Computed values

At the hybrid DFT (HSE06) level, a neutral sulfur vacancy (site 3 of 4) in pseudo-hollandite Cr5TlS8 (pure-element reservoirs, 28-atom supercell) (remark: not the ground state; doubtful: it includes the strain energy of another functional's geometry) shows a defect formation energy of 2.36 eV. According to DFT (r2SCAN), a neutral tin antisite on the mercury site in SnHgEuS4 (Ama2) (pure-element reservoirs, 28-atom supercell) has a defect formation energy of 0.00 eV. At the hybrid DFT (HSE06) level, a neutral P vacancy in NiAs-type AlP (P63/mmc) (48-atom cell, P-rich) (remark: doubtful: it includes the strain energy of another functional's geometry) shows a defect formation energy of 2.05 eV. At the DFT (LDA) level, the neutral antimony self-interstitial in InSb5Te9 (P1) (pure-element reservoirs, 30-atom supercell) (remark: doubtful: it includes the strain energy of another functional's geometry) shows a defect formation energy of 1.52 eV. At the SevenNet-l3i5 (machine-learned potential) level, a neutral S-on-Mo antisite (site 1 of 3) in Mo3VS5Se3 (P3m1) (36-atom cell, from the pure elements) (remark: doubtful: it includes the strain energy of another functional's geometry) shows a defect formation energy of 5.46 eV. According to SevenNet-0 (machine-learned potential), a neutral oxygen vacancy (site 2 of 4) in AuNaS2O8 (P21/c) (pure-element reservoirs, 48-atom supercell) has a defect formation energy of 1.57 eV. According to hybrid DFT (HSE06), a neutral gallium antisite on the phosphorus site in GaCa4P (P4/mmm) (pure-element reservoirs, 24-atom supercell) (remark: doubtful: it includes the strain energy of another functional's geometry) has a defect formation energy of 2.95 eV. At the hybrid DFT (HSE06) level, a neutral gallium vacancy (site 7 of 7) in Ga7PAs6 (R3m) (pure-element reservoirs, 42-atom supercell) (remark: doubtful: it includes the strain energy of another functional's geometry) shows a defect formation energy of 4.25 eV. According to AM05, a neutral cobalt antisite on the scandium site in SnCuCoSc (F-43m) (pure-element reservoirs, 32-atom supercell) (remark: doubtful: it includes the strain energy of another functional's geometry) has a defect formation energy of 2.05 eV. At the DFT (PBEsol) level, neutral boron at an interstitial site in Al5Ag (P3m1) (Al-rich environment, 48 atoms per supercell) shows a defect formation energy of 1.00 eV. According to hybrid DFT (HSE06), neutral copper at an interstitial site in AlGa2InAs4 (C2/m) (pure-element reservoirs, 32-atom supercell) (remark: doubtful: it includes the strain energy of another functional's geometry) has a defect formation energy of -0.35 eV. At the DFT (PBEsol) level, a neutral yttrium vacancy in Mn2YGe2 (I4/mmm) (pure-element reservoirs, 25-atom supercell) shows a defect formation energy of 4.42 eV. At the DFT (PBEsol) level, a neutral zirconium vacancy in Ga5RhZr3 (P31m) (pure-element reservoirs, 27-atom supercell) shows a defect formation energy of 2.69 eV. According to optPBE-vdW, a neutral sulfur vacancy in Y2SSe2 (Cmcm) (pure-element reservoirs, 30-atom supercell) (remark: doubtful: it includes the strain energy of another functional's geometry) has a defect formation energy of 4.57 eV. According to PET-OMat-S (machine-learned potential), a neutral arsenic vacancy (8-fold site) in ZnSrBaAs2 (Cmc21) (pure-element reservoirs, 30-atom supercell) has a defect formation energy of 2.62 eV. At the SevenNet-l3i5 (machine-learned potential) level, a neutral tin vacancy (next to 6 Cu and 2 Ni) in SnNiCuAg (R-3m) (pure-element reservoirs, 32-atom supercell) shows a defect formation energy of 0.32 eV.